| compound | space group | case | functional | remark | result |
|---|---|---|---|---|---|
| Ge2Mg2Rh3(10-11) slab | R-3m, No. 166 | film thickness 10.9 Å | GGA-PBEsol | - | D(E) averaged from about 0.2 eV below to about 0.2 eV above EF 0.531 states/eV per atom |
| Co3NiO8 | R-3m, No. 166 | isolated sheet, 2-layer slab | rVV10 | - | D(E) averaged from about 0.2 eV below to about 0.2 eV above EF 0.669 states/eV per atom; spin polarization near the Fermi level -78.77 %; max. atomic spin moment ms 0.730 μB |
| MoO2Sc(10-10) slab | R-3m, No. 166 | film thickness 8.7 Å | r²SCAN | doubtful: the cells may differ in a second way, such as a distortion that only some of them made, so their differences needn't come from the stated change | D(E) averaged from about 0.2 eV below to about 0.2 eV above EF 0.354 states/eV per atom |
| FGT | P6_3/mmc, No. 194 | isolated sheet, 2-layer slab | HSE06+D3(BJ) | doubtful: the cells may be in different spin or electronic states, so their differences needn't come from the stated change | D(E) averaged from about 0.2 eV below to about 0.2 eV above EF 0.280 states/eV per atom; spin polarization near the Fermi level -7.06 %; max. atomic spin moment ms 3.186 μB |
| RhRu(10-11) slab | P-3m1, No. 164 | film thickness 9.0 Å | vdW-DF2 | - | D(E) averaged from about 0.2 eV below to about 0.2 eV above EF 1.425 states/eV per atom |
| Ba8Ca | I4/mmm | (100) surface, 6.4 Å film | r²SCAN | - | D(E) averaged from about 0.2 eV below to about 0.2 eV above EF 2.173 states/eV per atom |
| La2Sn2Sr(100) slab | P4/mbm, No. 127 | film thickness 13.5 Å | SG4 | - | D(E) averaged from about 0.2 eV below to about 0.2 eV above EF 0.847 states/eV per atom |
| Mg3Y3AuCu2 | P-62m | (10-10) surface, 12.8 Å film | HSE | - | D(E) averaged from about 0.2 eV below to about 0.2 eV above EF 0.713 states/eV per atom |